Calculations on holes in the valence band of LiScS2 (R-3m, no. 166) with r²SCAN + spin-orbit coupling yield a maximum power factor divided by relaxation time at 300 K of 17 ×10¹⁰ W/(m K² s), a maximum power factor divided by relaxation time at 600 K of 45 ×10¹⁰ W/(m K² s) and a maximum power factor divided by relaxation time at 900 K of 71 ×10¹⁰ W/(m K² s).
Calculations on electron transport in MgSnP2 (I-42d, no. 122) with r²SCAN + spin-orbit coupling yield a maximum power factor divided by relaxation time at 300 K of 23 ×10¹⁰ W/(m K² s), a maximum power factor divided by relaxation time at 600 K of 68 ×10¹⁰ W/(m K² s) and a maximum power factor divided by relaxation time at 900 K of 100 ×10¹⁰ W/(m K² s).